First-principles data

GaZn2Hf5 in I4/mmm | r²SCAN+rVV10 | atomic volume: 18.6 Å3/atom
GaAlGe in F-43m, (110) surface, 11.0 Å film | rSCAN | calculated energy gap: 0.00 eV